Simulation summary

crystal, space group, system, functional, remark, result, experiment
cubic RhGe₂, Fm3̄m, in the RhSn₂ lattice, PET-OMAD-S (machine-learned potential), without LO-TO splitting, highest zone-center phonon 102 cm⁻¹, -
cubic RuRh₃, Pm3̄m, in the Rh₃Co lattice, TPSS, -, density of states within about 0.2 eV of the Fermi level 1.133 states/eV per atom; mean Fermi velocity 5.417 10⁵ m/s, -
rhombohedral AlTi₂N, R3m, -, HSE06 hybrid DFT, -, theoretical band gap 0.00 eV, "AlTi2N (MAX phase, P63/mmc): band gap 0 eV (a metal, no gap)"
monoclinic GaIn₂ScN₄, C2/m, "+3% (010) biaxial strain, out-of-plane dimension fixed", DD-RSH-CAM, -, theoretical band gap 1.38 eV, -
tetragonal ordered Ta₀.₅Nb₀.₅Mn, P4/mmm, in the HfNbMn₂ lattice, r2SCAN+SOC, -, density of states within about 0.2 eV of the Fermi level 0.268 states/eV per atom, -
orthorhombic Y₂Se₂Te, Immm, -, DFT (PBEsol), -, formation energy -1.73 eV per atom, -
orthorhombic Al₃InMg₂Y₃La₃, Imm2, -, r2SCAN meta-GGA, -, volume 27.2 Å³ per atom, -
cubic AgNaTe, F4̄3m, -, PET-MAD-S 1.6 (machine-learned potential), -, volume 27.1 Å³ per atom, -
tetragonal SnScBa, P4/nmm, -, HISS, -, lowest optical phonon at the zone centre (negative if imaginary) 72.32 cm⁻¹, -
trigonal InSnRbBr₆, P312, -, r2SCAN meta-GGA, -, volume 39.2 Å³ per atom, -
BaPb2MgO, P4/mmm, -, HSE06 hybrid DFT, -, formation energy -0.64 eV per atom, -
tetragonal SnNiPd, P4/nmm, -, r2SCAN meta-GGA, -, formation energy -0.29 eV per atom, -